Calculated properties

silver beryllium indium telluride (AgBe2InTe4) (I-4, #82)
functional: DFT-r2SCAN
enthalpy of formation: -0.39 eV/atom

chromium platinum phosphide (CrPt5P) (P4/mmm, #123)
functional: DFT-r2SCAN
mass density: 16.65 g/cc
signed distance to the hull of all other phases (positive above): -9 meV per atom
cohesive energy: 5.46 eV/atom
DOS at the Fermi level: 0.70 per eV per atom

strontium cobalt nitride (SrCoN) (Cmcm, #63)
functional: r2SCAN+rVV10
enthalpy of formation: -0.60 eV/atom

CuI with Na impurities at 10^18.5 cm⁻³, grown at 200 °C under conditions corresponding to 0.77 on a scale from anion-poor (0) to anion-rich (1)
functional: VASP (PBEsol with hybrid band edges)
decimal logarithm of the hole number density per cubic centimetre: 18.66
acceptor transition level relative to the VBM: 0.150 eV
solid solubility as log10(atoms/cm³): 15.68
dopant supersaturation: 0.265 eV